Computed values

GB diffusion of F in bcc W (along the Σ5(210)[001] STGB) by PBEsol (remark: the same calculation in r2SCAN missed its lab check) => barrier to interstitial diffusion of F along [001] 0.58 eV, barrier to interstitial diffusion of F along [1-20] 2.06 eV